First-principles data

* tetragonal Al3Zr (space group I4/mmm, No. 139), Zr-rich by 0.2 at.%, D0_23 phase: r2SCAN + transition-state theory with r2SCAN vibrations (remark: this method missed its lab check on diffusion in compounds; a lower path may exist) in-plane (basal) diffusion activation energy Q of Al at 300 °C (net atomic transport, not tracer) 2.18 eV, lg(D⊥c/(cm²/s)) of Al, net-transport non-tracer diffusivity, T = 100 °C -32.1, lg(D⊥c/(cm²/s)) of Al, net-transport non-tracer diffusivity, T = 300 °C -21.9, lg(D⊥c/(cm²/s)) of Al, net-transport non-tracer diffusivity, T = 400 °C -19.1, frequency factor D0 for net aluminum transport perpendicular to the c axis (not tracer diffusion) 0.002 cm²/s, ΔV* for Al diffusion ⊥ c (net transport, not tracer) 0.74 atomic volumes
* Te-doped Ge (Fd-3m, 3.12 at.% substitutional Te, 1.4×10²¹ cm⁻³), regularly spaced neutral dopants, constrained to the pristine r2SCAN cell, no SO coupling, CBM assigned to the L point: r2SCAN meta-GGA (remark: the same calculation in HSE06 missed its lab check; the sampled k-points may miss some valleys) εF − εv 1.040 eV, blue shift of the absorption edge 0.720 eV, optical effective mass of the conduction electrons 0.249 m₀, unscreened free-carrier plasma energy 3.89 eV